crystal & theory & remark & result \\
\hline
Ge/In0.3125Ga0.6875As on GaAs(110) & HSE06+SOC & - & barrier height for holes going from Ge to In$_{0.3125}$Ga$_{0.6875}$As 0.394 eV; calculated band gap of Ge 0.711 eV; calculated band gap of In$_{0.3125}$Ga$_{0.6875}$As 0.901 eV \\
β-AlIn$_x$Ga$_{1-x}$O$_3$ (x = 0.5)/β-(In$_x$Ga$_{1-x}$)$_2$O$_3$ (x = 0.125) grown on β-In$_{0.25}$Ga$_{1.75}$O$_3$(010) & a dielectric-dependent hybrid+SOC & this method failed a lab check: barrier for holes & barrier height for holes going from β-AlIn$_{0.5}$Ga$_{0.5}$O$_3$ to β-In$_{0.25}$Ga$_{1.75}$O$_3$ -0.0261 eV \\
KNbO3/CaSnO3 on SrTiO3(001) & a dielectric-dependent hybrid+SOC & - & barrier height for holes going from KNbO$_3$ to CaSnO$_3$ 0.681 eV; calculated band gap of KNbO$_3$ 2.98 eV; calculated band gap of CaSnO$_3$ 5.19 eV \\
β-(Al$_x$Ga$_{1-x}$)$_2$O$_3$ (x = 0.25)/β-Al$_{1.5}$In$_{0.25}$Ga$_{0.25}$O$_3$ grown on β-Ga$_2$O$_3$($\bar{2}$01) & a dielectric-dependent hybrid+SOC & this method failed a lab check: barrier for holes & barrier height for holes going from β-Al$_{0.5}$Ga$_{1.5}$O$_3$ to β-Al$_{1.5}$In$_{0.25}$Ga$_{0.25}$O$_3$ 0.160 eV \\
β-Al$_{0.25}$In$_{0.25}$Ga$_{1.5}$O$_3$/β-Al$_{0.75}$In$_{0.5}$Ga$_{0.75}$O$_3$ grown on β-Al$_{0.25}$In$_{0.25}$Ga$_{1.5}$O$_3$($\bar{2}$01) & a dielectric-dependent hybrid+SOC & this method failed a lab check: barrier for holes & barrier height for holes going from β-Al$_{0.25}$In$_{0.25}$Ga$_{1.5}$O$_3$ to β-Al$_{0.75}$In$_{0.5}$Ga$_{0.75}$O$_3$ -0.131 eV \\
NaTaO3/Sr0.5Ca0.5Sn0.25Ti0.75O3 on K0.5Ag0.5TaO3(001) & a dielectric-dependent hybrid+SOC & - & barrier height for holes going from NaTaO$_3$ to Sr$_{0.5}$Ca$_{0.5}$Sn$_{0.25}$Ti$_{0.75}$O$_3$ -0.0828 eV; calculated band gap of NaTaO$_3$ 4.17 eV; calculated band gap of Sr$_{0.5}$Ca$_{0.5}$Sn$_{0.25}$Ti$_{0.75}$O$_3$ 3.94 eV \\
NaTaO$_3$/LaScO$_3$ grown on SmScO$_3$(001) & a dielectric-dependent hybrid+SOC & - & barrier height for holes going from NaTaO$_3$ to LaScO$_3$ -0.126 eV; calculated band gap of NaTaO$_3$ 4.07 eV; calculated band gap of LaScO$_3$ 6.20 eV \\
Hg$_{0.25}$Mg$_{0.75}$S$_{0.375}$Se$_{0.3125}$Te$_{0.3125}$/In$_{0.1875}$Al$_{0.8125}$As$_{0.25}$Sb$_{0.75}$ grown on GaSb(110) & HSE06+SOC & - & barrier height for holes going from Hg$_{0.25}$Mg$_{0.75}$S$_{0.375}$Se$_{0.3125}$Te$_{0.3125}$ to In$_{0.1875}$Al$_{0.8125}$As$_{0.25}$Sb$_{0.75}$ -1.21 eV; calculated band gap of Hg$_{0.25}$Mg$_{0.75}$S$_{0.375}$Se$_{0.3125}$Te$_{0.3125}$ 1.86 eV; calculated band gap of In$_{0.1875}$Al$_{0.8125}$As$_{0.25}$Sb$_{0.75}$ 1.47 eV \\
Ge/In0.625Al0.25Ga0.125P on Ge(110) & HSE06+SOC & - & barrier height for holes going from Ge to In$_{0.625}$Al$_{0.25}$Ga$_{0.125}$P 1.11 eV; calculated band gap of Ge 0.716 eV; calculated band gap of In$_{0.625}$Al$_{0.25}$Ga$_{0.125}$P 2.09 eV \\
Hg$_x$Mg$_{1-x}$Se (x = 0.3125)/In$_{0.5625}$Ga$_{0.4375}$As$_{0.125}$P$_{0.25}$Sb$_{0.625}$ grown on CdS$_{0.125}$Se$_{0.875}$(110) & HSE06+SOC & - & barrier height for holes going from Hg$_{0.3125}$Mg$_{0.6875}$Se to In$_{0.5625}$Ga$_{0.4375}$As$_{0.125}$P$_{0.25}$Sb$_{0.625}$ -1.48 eV; calculated band gap of Hg$_{0.3125}$Mg$_{0.6875}$Se 1.81 eV \\
BaTiO3/BaSnO3 on Sr0.5Ca0.5ZrO3(001) & a dielectric-dependent hybrid+SOC & - & barrier height for holes going from BaTiO$_3$ to BaSnO$_3$ 0.819 eV; calculated band gap of BaTiO$_3$ 3.09 eV; calculated band gap of BaSnO$_3$ 3.39 eV \\
β-(Al$_x$Ga$_{1-x}$)$_2$O$_3$ (x = 0.375)/β-Al$_{1.25}$In$_{0.25}$Ga$_{0.5}$O$_3$ grown on β-Al$_{1.5}$Ga$_{0.5}$O$_3$($\bar{2}$01) & a dielectric-dependent hybrid+SOC & this method failed a lab check: barrier for holes & barrier height for holes going from β-Al$_{0.75}$Ga$_{1.25}$O$_3$ to β-Al$_{1.25}$In$_{0.25}$Ga$_{0.5}$O$_3$ -0.105 eV \\
KNbO$_3$/SrHfO$_3$ grown on KNbO$_3$(001) & a dielectric-dependent hybrid+SOC & - & barrier height for holes going from KNbO$_3$ to SrHfO$_3$ 0.377 eV; calculated band gap of KNbO$_3$ 2.89 eV; calculated band gap of SrHfO$_3$ 6.32 eV \\
Al$_x$Ga$_{1-x}$N (x = 0.1875)/GaN grown on Al$_{0.5}$Ga$_{0.5}$N(0001) & HSE06+SOC & this method failed a lab check: barrier for holes & barrier height for holes going from Al$_{0.1875}$Ga$_{0.8125}$N to GaN -0.155 eV \\
KNb$_x$Sb$_{1-x}$O$_3$ (x = 0.5)/CaZrO$_3$ grown on CaZrO$_3$(001) & a dielectric-dependent hybrid+SOC & - & barrier height for holes going from KNb$_{0.5}$Sb$_{0.5}$O$_3$ to CaZrO$_3$ 0.0626 eV; calculated band gap of KNb$_{0.5}$Sb$_{0.5}$O$_3$ 4.33 eV; calculated band gap of CaZrO$_3$ 6.16 eV \\
PbHf$_x$Sn$_{1-x}$O$_3$ (x = 0.25)/BaSn$_x$Ge$_{1-x}$O$_3$ (x = 0.5) grown on BaSnO$_3$(001) & a dielectric-dependent hybrid+SOC & - & barrier height for holes going from PbHf$_{0.25}$Sn$_{0.75}$O$_3$ to BaSn$_{0.5}$Ge$_{0.5}$O$_3$ 0.573 eV; calculated band gap of PbHf$_{0.25}$Sn$_{0.75}$O$_3$ 3.43 eV; calculated band gap of BaSn$_{0.5}$Ge$_{0.5}$O$_3$ 1.52 eV \\